DFT results

* gallium-doped wurtzite Al₀.₆₇Sc₀.₃₃N (50% of cation sites), zero external stress, random alloy modelled by one Ga₂₄Sc₁₆Al₈N₄₈ SQS: PBEsol (remark: the same calculation in r2SCAN+rVV10 missed its lab check) thickness coupling coefficient kt² 11.7 %
* the fcc Ir(111) / 12.1 C atoms per nm² / fcc Ir(111) junction, listed from the bottom up, close-packed rows parallel, the two leads aligned: r²SCAN (remark: an idealized interface; a lower structure may exist) mean Bader charge of the interlayer's C atoms -0.45 e, d_min(C-Ir) 1.94 Å
* the reaction CH3C(CH2)(CH3)N* → CH3C(CH2)CH3* + N* on Mo(321): harmonic transition-state theory on RPBE//rev-vdW-DF2 log10 k_fwd (s⁻¹) at 200 °C 4.7, log10 k_fwd (s⁻¹) at 300 °C 6.3, log10 k_fwd (s⁻¹) at 400 °C 7.4, log₁₀(k_−1/s⁻¹), reverse step, per site with θ = 1 for each reacting adsorbate, T = 300 °C -0.6
* In-Ga-Zn oxide (amorphous, 1:3:2 metal atomic ratio), O atom (neighbours Ga at 1.83 Å (which has 4 O), Ga at 1.85 Å (4 O), Zn at 1.94 Å (5 O); 2.35 Å from the defect) at interstitial H (charge -1; as H on metal; nearest metals Zn at 1.6 Å, In at 2.1 Å, Ga at 2.4 Å, Ga at 3.1 Å and Ga at 3.2 Å): LAK ΔSCF on r2SCAN geometries (remark: not checked against measurements; a learned potential made the glass; usually not the lowest form at this charge; includes a lasting rearrangement of the glass; without the cell's charged background, about 0.2 eV higher per unit of positive charge) ΔE_B(O 1s) with respect to the pristine-film O average -0.29 eV